Simulation summary

Calculations on the alpha-Ti(112̄0) surface (8.7 Å film) with MACE-MPA-0 (machine-learned potential) yield a surface energy of 1.88 J/m². As measured, Ti (P63/mmc) has a mean surface energy of 1.7 J/m².